Calculated properties

Compound; Space group; System; Method; Remark; Result
CdCuAgGeSe4; I-4; -; GGA-PBEsol; -; bulk modulus 61 GPa
HgSn; Pm-3m; -; PET-MAD-S 1.6 (machine-learned potential); -; volume 26 Å³/atom
CaSrNF; R3m; -; MS0; -; volume 18 Å³/atom
MgCaH2N2; Pnnm; -; HSE; -; volume 9 Å³/atom
Ga2TeSe2; Cm; -; HSE06+D3(BJ); doubtful: it includes the strain energy of another functional's geometry; energy of mixing from Ga2Se3 and Ga2Te3 in the C2/m structure 18.24 meV/atom
PtMo; P4/nmm; -; MS-PBEl; -; volume 15 Å³/atom
In3Pd2; P-3m1; uniaxially strained by -1.2% along [0001]; MACE-MPA-0 (machine-learned potential); -; volume 21 Å³/atom
BaInGa3; I-4m2; +3% biaxial strain in the (001) plane; r²SCAN; -; "lattice constant a 4.819 Å; lattice constant c 10.80 Å; density 6.108 g/cm³; mean distance to the nearest neighbour 2.866 Å; shortest distance from In to its first shell of neighbours 2.798 Å; longest distance from In to its first shell of neighbours 2.798 Å"